Fe6GaSn (P-6m2) by DFT-r2SCAN → net spin moment 1.93 μ_B/atom
cobalt aluminum germanide Co5Al4Ge (#123) by PBEsol+SOC → net spin moment 0.13 μ_B/atom
C6H6Cl6FeO9Ru2 (#2), at 1.5 GPa by optB88-vdW → net spin moment 0.13 μ_B/atom
manganese hafnium molybdenum oxide Mn2HfMoO8 (#65) by DFT-r2SCAN → net spin moment 0.67 μ_B/atom
ReOF4 (C2/c) by DFT-HSE06 → net spin moment 0.17 μ_B/atom
Fe5Pt2PdNi2 (P4/mmm) by DFT-r2SCAN → net spin moment 1.74 μ_B/atom
Mn-Fe compound Mn13Fe3 (#38), biaxially strained by +1.2% in the (100) plane by DFT-PBEsol (remark: doubtful) → net spin moment 0.07 μ_B/atom
Ru-Pt-Pd-Cu compound RuPtPdCu (#216) by SCAN+rVV10 → net spin moment 0.71 μ_B/atom